With PBEsol+D3, we obtain for SnNaAs [P6_3mc] a formation energy of -0.31 eV/atom.

With HSE06, we obtain for SnCGeSi5 [Pmm2] a volume of 19.0 Å³/atom.

Calculations on Nb3Te [Pm-3n] with r2SCAN yield a formation energy of -0.23 eV/atom.

With r2SCAN, we obtain for BiCa4SeSI [I-4m2] a mean electron effective mass of 0.33 m_e.

With PBEsol, we obtain for Ti2Ba3O7 [Fmm2] a calculated band gap of 2.21 eV.

Calculations on NbCuO3 [C2/m] (+2.4% (001) biaxial strain) with r2SCAN yield a longest distance from O to its first shell of neighbours of 2.099 Å and a strain normal to the (001) plane of -0.713 %.

Calculations on Ni5Cr [Cmmm] with PBEsol yield a longitudinal speed of sound in a polycrystal of 6.461 km/s, a transverse speed of sound in a polycrystal of 3.488 km/s and an elastic Debye temperature of 529.9 K.

Calculations on Ge2Si2C [R3m] with r2SCAN yield a formation energy of 0.37 eV/atom.

With PBEsol, we obtain for Hf2Cr3Mn [R-3m] (+3.6% uniaxial strain along [11-20]) a volume of 14.3 Å³/atom.

With r2SCAN, we obtain for Pd2La2Si [Immm] an electron-phonon coupling constant λ of 0.295 and an electrons' mean free path at 300 K of 6.870 nm.

With rev-vdW-DF2, we obtain for bismuth thiobromide [P3m1] a lowest optical phonon at the zone centre (negative if imaginary) of 74.53 cm⁻¹, a mean lattice thermal conductivity at 300 K of 3.103 W/(m K), a lattice thermal conductivity across the c axis at 300 K of 4.143 W/(m K), a lattice thermal conductivity along the c axis at 300 K of 1.024 W/(m K) and a mean lattice thermal conductivity at 300 K with a single isotope of each element of 3.114 W/(m K).

With HSE06, we obtain for VCsP2 [Fd-3m] a calculated band gap of 0.00 eV.

Calculations on In4Al3P4Bi3 [R3m] with r2SCAN (remark: without LO-TO splitting) yield a highest zone-center phonon frequency of 429 cm-1.

With EAM (force field), we obtain for Cu3Ag2 [C2/m] a lowest optical phonon at the zone centre (negative if imaginary) of 107.3 cm⁻¹.

Calculations on β-cristobalite-type germanium(IV) oxide [I-42d] with DD-RSH-CAM yield a calculated smallest direct gap of 8.829 eV. When GeO2 (rutile, P42/mnm) is measured, the band gap is 4.68 eV.

Calculations on Cu2LuYTe4 [P2/m] with optPBE-vdW yield a formation energy of -0.87 eV/atom.

With rev-vdW-DF2, we obtain for calcium metavanadate [C2/m] ([001] axis strained by +1%, remaining dimensions unchanged) an energy relative to the unstrained cell of 0.420 meV/atom and a uniaxial stress, positive in tension of 0.771 GPa.

With LDA, we obtain for PbSnGa2Se2 [R3m] a density of states within about 0.2 eV of the Fermi level of 0.290 states/eV per atom.

Calculations on Cd7MgSSe7 [P3m1] with HSE06 yield a calculated smallest direct gap of 1.678 eV.

Calculations on Ru5W [P-62m] with HSE06 yield a formation energy of -0.05 eV/atom.

Calculations on Zn6SeSTe4 [I222] (-2.4% (010) biaxial strain) with PBEsol yield an energy relative to the unstrained cell of 9.286 meV/atom and a mean in-plane stress, positive in tension of -2.776 GPa.

With HSE06, we obtain for Hg2Be2STe3 [Pmm2] (-3% (001) biaxial strain) a volume of 25.2 Å³/atom.

Calculations on Zn2Sr [Imma] (in the SrAl2 lattice) with PBEsol yield a phonon-limited resistivity at 300 K of 56.4 μΩ cm.

Calculations on Ru4Sr2Ge2AsP [Amm2] with r2SCAN+SOC yield a density of states within about 0.4 eV of the Fermi level of 0.444 states/eV per atom and an energy of mixing from SrRu2GeP and SrRu2GeAs in the I4mm structure of -1.387 meV/atom.